Calculated properties

Formula	Symmetry	Case	Method	Remark	Substitutional energy [eV]
ordered Sc0.125Ga0.625Al0.25N	#8	Fe_Ga defect (site 5 of 5), 1 in every 10 substituted	mBEEF	doubtful: it includes the strain energy of another functional's geometry	1.6
LaY2Ni9	C2/m	Pd substituting for Ni (site 3 of 3), 1 in 27	DFT (PBEsol)	-	-0.4